Calculated properties

Formula; Space group; Case; Method; Remark; Result; expt.
3R-NbS2; -; +1.5% shear strain between [11-20] and [1-100]; optB88-vdW; -; minimum optical phonon frequency ω_min at the Γ point (imaginary modes negative) 206.3 cm⁻¹; -
rhombohedral ordered Sn0.5Ge2Si0.5N4; R3m, rhombohedral; -; PBEsol; -; average electron effective mass 0.42 m0; -
gamma′-TiNi3; -; -; AM05; -; enthalpy of formation -0.49 eV/atom; TiNi3 (DO24, P63/mmc): formation enthalpy = -140 kJ/mol
monoclinic CaAgI2Br; C2, monoclinic; -; DD-RSH-CAM; -; theoretical bandgap energy 4.34 eV; -
tetragonal BaMoO4; -; +0.8% uniaxial strain along [100]; r²SCAN; -; low-frequency dielectric constant 9.4; unstrained BaMoO4 (I41/a): static permittivity = 9.3 (ceramic, microwave frequency)
InRh2NiC; P4/mmm; -; LDA; -; cell volume per atom 12.4 Å³/atom; -
In2Ga3N2As3; Imm2; -; MACE-MPA-0 (machine-learned potential); doubtful: it relaxed to a cell whose proportions differ from the given one's by over 8%; cell volume per atom 20.0 Å³/atom; -
orthorhombic strontium cadmium silicide (Sr2CdSi); Amm2, orthorhombic; -; HSEsol; -; "transverse acoustic velocity vT in polycrystalline form 2.295 km/s; Debye characteristic temperature from elastic data 240.7 K"; -
monoclinic ordered Mg0.25Zn0.75Te0.25Se0.75; Pm, monoclinic; -; rSCAN; doubtful: it includes the strain energy of another functional's geometry; enthalpy of formation -0.89 eV/atom; -
cubic intermetallic VIrSn; F-43m, cubic; -; PBEsol; -; "modulus of rigidity (Hill average) 53.66 GPa; polycrystalline Young's modulus (Hill) 146.6 GPa; single-crystal elastic constant C11 254.8 GPa; single-crystal elastic constant C12 145.6 GPa; single-crystal elastic constant C44 53.02 GPa"; -
CsRbCaThSe4; P2/m; -; PBEsol; -; enthalpy of formation -1.67 eV/atom; -
SnO2; P42/nmc; -; r²SCAN; -; "lattice parameter along the a axis 3.550 Å; lattice constant c 5.428 Å; theoretical density 7.318 g/cm^3; mean nearest-neighbour distance 2.019 Å; mean separation ⟨d⟩ between tin and its 4 closest neighbors 2.019 Å"; SnO2 (cassiterite, P42/mnm): density = 6.99 g/cm³ (pure material)